{"compound": "cubic ZrC", "space_group": "Fm-3m, cubic", "system": "silver-for-carbon substitution (Ag_{C}), element-rich limits at μi = μi(pure element) or where a vacancy formation energy reaches zero, other compounds neglected", "method": "PBEsol on r2SCAN geometries", "remark": "not checked against measurements", "defect formation energy of dissolved Ag, Zr-rich chemical potentials, bulk Ag reference [eV]": 3.36, "defect formation energy of dissolved Ag, C-rich chemical potentials, bulk Ag reference [eV]": 4.33}
{"compound": "hexagonal TaN", "space_group": "P-6m2, hexagonal", "system": "antimony-for-nitrogen substitution (Sb_{N})", "method": "optB86b-vdW on r2SCAN geometries", "remark": "not checked against measurements", "E_sol(Sb) vs. bulk Sb and N2 [eV]": 11.03}
{"compound": "TiSi2", "space_group": "Cmcm", "system": "Ni on Si's site, the lowest of the inequivalent sites, rich limits set by the pure elements or spontaneous vacancies, ignoring other compounds", "method": "optB86b-vdW on r2SCAN geometries", "remark": "not checked against measurements", "defect formation energy of dissolved Ni, Ti-rich chemical potentials, bulk Ni reference [eV]": -1.42, "defect formation energy of dissolved Ni, Si-rich chemical potentials, bulk Ni reference [eV]": -0.57}
{"compound": "V2AlC", "space_group": "P63/mmc", "system": "O trapped at a vacancy of C, O next to 6 V, including the vacancy's formation, O taken from O2 gas, removed C referred to the pure element", "method": "PBEsol on rescaled r2SCAN geometries", "remark": "not checked against measurements", "energy of solution ΔE_sol (ZPE not included) [eV]": -2.03, "solution energy E_sol with r²SCAN ZPE [eV]": -1.99}